Calculated properties

r2SCAN+U gives Cs2AgCeCl6 (Fm-3m) a magnetisation of 0.036 T.
r2SCAN+rVV10 predicts that LiMn$_{2}$ZrSe$_{6}$ (P$\bar{3}$m1) has a magnetisation of 0.38 T and a spin polarisation at Fermi level of 100 %.